DFT results

Compound; System; Theory; Remark; Result
the reaction SiCl2CH3* → SiClCH3* + Cl* on Cu(111); -; r²SCAN+rVV10//rev-vdW-DF2; not checked against measurements; reaction energy with each species adsorbed separately -0.11 eV
amorphous SiO2 surface bearing 4.1 OH groups per nm²; "reaction O-SiH2(NEt2)* → O-SiH2(NHEt)* + CH2=CH2 (alkene elimination; following O-H* + SiH2(NEt2)2 → O-SiH2(NEt2)* + HNEt2; the grafted Si is bonded to one O of the surface), periodic surface cell, 1.45 nm²"; ωB97M-V//r²SCAN+rVV10; "not checked against measurements; one patch of a glass that a learned potential made"; "overall reaction energy, products separated 1.01 eV; energy of reaction to the separated products, best of the sites examined 0.91 eV; pre-desorption reaction energy (to adsorbed products) 0.84 eV; desorption energy of the gaseous product 0.17 eV"
AlFI* ⟶ AlI* + F* at the Al-terminated (110) facet of γ-phase TiAl; -; RPBE//rev-vdW-DF2; this method puts whole depositions too far uphill; reaction energy with each species adsorbed separately 0.35 eV
non-crystalline Si3N4 with surface concentrations [NH2] = 4.3 nm⁻² and [NH] = 4.3 nm⁻²; etch step (*N)3Si(NH2) + HF(g) + H2O(g) → (*N)3SiF + H2O(g) + NH3(g) (HF replacing NH2, with H2O as the proton's relay), Si center with Si-N distances of 1.72, 1.75, 1.77 and 1.77 Å before reaction, 1.72 Å bond cleaved, 1.16 nm² simulation cell; rev-vdW-DF2//r²SCAN+rVV10; "not checked against measurements; its edge-sharing tetrahedra may be unusually reactive; one patch of a glass that a learned potential made; one site of one small amorphous model; the surface is metastable, as it has a lower form"; "overall reaction energy (isolated reactants to isolated products) -0.98 eV; E(adsorbed products) − E(separated reactants) -1.89 eV; combined desorption energy of the two volatile products 0.91 eV"
Cl-transfer step from adsorbed RhCl3 to the Rh(111) surface, RhCl3* → RhCl2* + Cl*; -; RPBE//rev-vdW-DF2; this method puts whole depositions too far uphill; reaction energy with each species adsorbed separately -0.26 eV
the reaction cod* + O* → cyclo[CCH2CH2CHCHCH2CH2CH]* + OH* on Ir(111); cod: 1,5-cyclooctadiene; rev-vdW-DF2; not checked against measurements; reaction energy with each species adsorbed separately -0.17 eV
a-Ta2O5 with an OH site density of 4.7 sites/nm²; "reaction O-H* + MoCl5 → O-MoCl4* + HCl at a full inhibitor layer of butylphosphonic acid (bound by BuPO3H2 + OH* → PC4H10O3* + H2O; 4.7 per nm²), less one molecule per cell,, simulation cell cross-section 1.27 nm²"; rev-vdW-DF2//r²SCAN+rVV10; "not checked against measurements; one patch of a glass that a learned potential made; other bonds change too; the reference layer relaxed to a lower form; the separated products may be too high; the slab has a lower form"; overall reaction energy, separated reactants to separated products 0.54 eV
Mo(110) with a terrace F density of 3.6 per nm²; etch step *MoF2 + *F → MoF3(g) (the Mo is an adatom, and takes F from the terrace), 1.12 nm^2 surface supercell; RPBE//r²SCAN+rVV10; "not checked against measurements; a structure isn't fully relaxed; its electronic state is in doubt"; energy change of the surface reaction up to the adsorbed products, without desorption 0.71 eV
pristine (100) surface of TiN; reaction HCOOH → CHO2* + H* (by C-H scission, on the surface's metal atoms), simulation cell cross-section 1.16 nm²; r²SCAN+rVV10; not checked against measurements; reaction energy from the separated reactants to the adsorbed products, with the surface annealed -0.68 eV
*MoOCl3 → *MoCl3 + *O on t-MoSi2(112) (tetragonal phase, Si-terminated); -; optB88-vdW//rev-vdW-DF2; this method puts whole depositions too far uphill; reaction energy with each species adsorbed separately -1.10 eV
splitting of surface-bound Mo(NH2)I3 into surface-bound Mo(NH2)I2 and one iodine adatom on the (001) face of beta-Mo2N terminated by molybdenum and nitrogen; -; r²SCAN+rVV10//rev-vdW-DF2; "this method puts whole depositions too far uphill; the program warned about an electronic state; close to its periodic image, so may depend on the cell's size"; reaction energy with each species adsorbed separately -0.48 eV
H-transfer step from adsorbed CH2CHCHCH2 to the Ru(10-11) surface, CH2CHCHCH2* → CH2CHCHCH* + H*; -; RPBE//rev-vdW-DF2; not checked against measurements; reaction energy with each species adsorbed separately -0.28 eV
HfAl2O5 (amorphous); reaction Al-O + HF → Al-F + H-O of one molecule with one Al-O bond, averaged over 3 representative bonds; r²SCAN on r²SCAN+rVV10 geometries; "the same calculation in r2SCAN+rVV10 missed its lab check on reaction energies; a learned potential made the glass; the search is unsure in glasses with a metal; many such bonds gave no path; at some sites the attacked bond doesn't fully break"; ΔE_r with respect to the isolated gas molecule and the empty glass host (exothermic if < 0) -0.14 eV
COOH* → CO* + OH* on TiSi2(021) (C49, Si-term., a < c < b); -; optB88-vdW//rev-vdW-DF2; not checked against measurements; reaction energy with each species adsorbed separately -0.81 eV
SrTiO3 (amorphous); reaction Sr-O + H2O → Sr-OH + H-O of one molecule with one Sr-O bond, attack at Sr in 7-fold O coordination, breaking a typical 2.59 Å bond to O, which has 1 Ti and 3 Sr nearest neighbors and bond angles of 89°, 97° and 110° with that bond; r²SCAN+rVV10; "this method missed its lab check on reaction energies; a learned potential made the glass; other bonds change too; the search is unsure in glasses with a metal; the attacked bond doesn't fully break"; ΔE_r with respect to the isolated gas molecule and the empty glass host (exothermic if < 0) 0.03 eV
pristine W(110); "reaction AlEt3 → AlEt2* + Et* (AlEt3 = triethylaluminium) at a full inhibitor layer of aniline (bound by aniline → C6H6N* + ½ H2; 2.0 per nm²), less one molecule per cell,, simulation cell cross-section 1.48 nm²"; rev-vdW-DF2//r²SCAN+rVV10; not checked against measurements; energy change of reaction from isolated reactants to adsorbed products -2.74 eV
a-HfO2 with an OH site density of 6.7 sites/nm²; reaction O-H* + Ru(C6H6)(chd) → O-Ru(C6H6)(chd·H)* (Ru(C6H6)(chd) = (benzene)(1,3-cyclohexadiene)ruthenium), simulation cell cross-section 1.19 nm²; rev-vdW-DF2//r²SCAN+rVV10; "not checked against measurements; one patch of a glass that a learned potential made"; energy change of reaction from isolated reactants to adsorbed products -0.49 eV
elementary step CH2* + * → CH* + H* on TaSi2(10-12) with Si termination; -; rev-vdW-DF2; "not checked against measurements; the surface itself rearranges"; reaction energy with each species adsorbed separately -0.17 eV
dimerized Si0.5Ge0.5(100)-(2×1) with all dimer atoms singly capped by hydrogen; "etch step (*Si)SiH3 + *Ge-H → *Si + *Ge + SiH4(g) (SiH4 leaving, with a neighbour's H; once the site has reacted with 2 H2), reactant geometry at the Si center: r(Si-H) = 1.48, 1.48, 1.49 Å, r(Si-Si) = 2.35 Å, the 2.35 Å bond dissociates, in-plane cell area 1.22 nm²"; RPBE//r²SCAN+rVV10; "not checked against measurements; may include the relief of strain in an etched pit; one random arrangement of the alloy"; reaction energy (to the adsorbed products, before desorption) 0.58 eV
cleavage of CH2C(CH2)NC(CH3)NCCH2* into CH3C(N)NC(CH2)CH2* and CH2C* on δ-Ni2Si(100) terminated by Ni (axis convention b < a < c); -; optB88-vdW//rev-vdW-DF2; not checked against measurements; reaction energy with each species adsorbed separately -0.04 eV
the reaction SiI2CH2CHCH2* → SiICH2CHCH2* + I* on Si-terminated IrSi(011) (axes b < a < c); -; rev-vdW-DF2; not checked against measurements; reaction energy with each species adsorbed separately -0.63 eV
the reaction SiHI2* → SiHI* + I* on Si-terminated NiSi2(111); -; optB88-vdW//rev-vdW-DF2; not checked against measurements; reaction energy with each species adsorbed separately -0.03 eV
dissociation of adsorbed CO into adsorbed C and O atoms on the Co/Si-terminated CoSi2(110) surface; -; rev-vdW-DF2; not checked against measurements; reaction energy with each species adsorbed separately -0.12 eV
surface dissociation step C2H2(ad) → 2 CH(ad) on NiAl(110), Al/Ni termination; -; optB88-vdW//rev-vdW-DF2; not checked against measurements; reaction energy with each species adsorbed separately 0.50 eV